* Lu$_2$O$_2$ICl (P4mm): DFT (r2SCAN) (remark: or more) largest principal effective mass of holes 50 m_0